Compound & Space group & System & Method & Remark & Result \\
\hline
α-quartz silica & - & defect pair of copper in an interstitial position and nitrogen incorporated on the oxygen sublattice, charge +2, spin 1, about C1 symmetry, nucleus: O with 2 Si at 1.63 to 1.67 Å, 3.46 Å from the atom with the most spin & DD-PBE0 on HSE06 geometries & - & ¹⁷O isotropic hyperfine coupling constant -8.29 MHz; axial component of the ¹⁷O hyperfine tensor, (A∥ − A$_{iso}$)/2 -1.81 MHz; Voronoi spin population of the atom 0.016 electrons \\
3C-SiC & F-43m & Y on Si's site, charge -1, no free-carrier scattering, 1e20 defects/cm³ & PBEsol (partly with r2SCAN force constants) + T-matrix and Boltzmann transport & the same calculation in r2SCAN missed its lab check on dopants that give free carriers; from a small supercell, whose images affect the defect strongly & avg. phonon-defect scattering rate (ΔM only, f = 2 THz) 0.43 ns⁻¹; avg. phonon-defect scattering rate (ΔM only, f = 3 THz) 3.1 ns⁻¹; avg. phonon-defect scattering rate (ΔM only, f = 4 THz) 18 ns⁻¹; avg. phonon-defect scattering rate (ΔM only, f = 6 THz) 270 ns⁻¹; avg. phonon-defect scattering rate (ΔM only, f = 8 THz) 86 ns⁻¹; avg. phonon-defect scattering rate (ΔM only, f = 12 THz) 56 ns⁻¹ \\
monoclinic hafnium oxide & P2$_1$/c, No. 14 & molybdenum in an interstitial position, charge +3, spin 1/2, about C1 symmetry, nucleus: O with 1 Mo at 2.03 Å and 3 Hf at 2.14 to 2.22 Å, 2.03 Å from the atom with the most spin & r2SCAN on HSE06 geometries & in a test radical the isotropic part was over 25% off the all-electron value & ¹⁷O isotropic hyperfine coupling constant -4.03 MHz; axial component of the ¹⁷O hyperfine tensor, (A∥ − A$_{iso}$)/2 -5.39 MHz \\
NiSi2 & Fm-3m & free-standing 0.62 nm thick (111) film, 6 atomic layers, both faces Si-terminated and cut 0.78 Å above the next Ni layer, with 8 Cl atoms/nm² adsorbed in an ordered layer on the top face & PBEsol on rescaled r2SCAN geometries & - & DOS at E$_F$ per conductor atom 0.519 states/(eV atom) \\
gaseous ReO2Cl3 & - & name: trichlorodioxorhenium & binary-encounter-Bethe (BEB) theory on Hartree-Fock orbitals with an ωB97M-V threshold & not checked against measurements; Hartree-Fock's electronic state may differ from DFT's & electron-impact ionization rate constant (Maxwellian EEDF, T$_e$ = 2 eV) 1.5e-16 m³/s; electron-impact ionization rate constant (Maxwellian EEDF, T$_e$ = 3 eV) 1.7e-15 m³/s; electron-impact ionization rate constant (Maxwellian EEDF, T$_e$ = 5 eV) 1.4e-14 m³/s; electron-impact ionization rate constant (Maxwellian EEDF, T$_e$ = 10 eV) 8.5e-14 m³/s \\
am-In$_2$O$_3$ & - & In atom (neighbours O at 2.13, 2.13, 2.13, 2.15 and 2.21 Å; nearest metal In at 3.16 Å; 2.47 Å from the defect) at an O vacancy (charge +2; the missing O was bonded to 3 In; nearest metals In at 2.5 Å, In at 2.9 Å, In at 3.2 Å, In at 3.6 Å and In at 3.8 Å) & HSE06 ΔSCF on r2SCAN geometries & not checked against measurements; a learned potential made the glass; includes a lasting rearrangement of the glass; without the cell's charged background, about 0.2 eV higher per unit of positive charge & In 3d chemical shift in binding energy, referenced to the average of all In sites in the defect-free film 0.45 eV \\
zinc-blende GaP & F-43m & vacancy of Ga next to a vacancy of P, charge +2, spin 1, about Cs symmetry, nucleus: P with 3 Ga at 2.35 to 2.36 Å, 3.67 Å from the atom with the most spin, mean of 2 alike & DD-PBE0 on HSE06 geometries & - & Voronoi spin population of the atom 0.385 electrons \\
interstitial H in amorphous InGaZnO4 (cooled at 3 K/ps) & - & 168-atom sample no. 1 & HSE06 + transition-state theory with r2SCAN prefactors & a learned potential made the glass; the activation energy is too high, to judge by measurements; corrected for the glass's own relaxation & log10 of the defect diffusivity in cm²/s, charge +1, 100 °C -19.3; log10 of the defect diffusivity in cm²/s, charge +1, 200 °C -15.3; log10 of the defect diffusivity in cm²/s, charge +1, 300 °C -12.7; log10 of the defect diffusivity in cm²/s, charge +1, 400 °C -10.9 \\